Calculated properties

NiAs-type magnesium telluride(101̄0) surface, 18.3 Å thick by MS2 (remark: doubtful: it includes the strain energy of another functional's geometry) => specific surface energy 0.51 J/m2